## rhombohedral Bi$_{2}$FeAlO$_{6}$ (R3)
GGA-PBEsol results
remark: not the ground state
largest spin moment on one atom: 3.921 μB

## PtBrCl (Cc)
r²SCAN results
calculated smallest direct gap: 1.537 eV